First-principles data

rev-vdW-DF2 predicts that the (100) surface of YRh₂Zn₂ (space group P4/mbm, no. 127) (14.4 Å thick film) has a vacuum work function of 4.57 eV.